Calculated properties

ωB97M-V//ωB97X-D3(BJ) predicts that gaseous RuF2(NH2) (name: amidodifluororuthenium) (remark: a ground state's spin is unsure) has an electronic energy of the quartet relative to the doublet of 0.10 eV.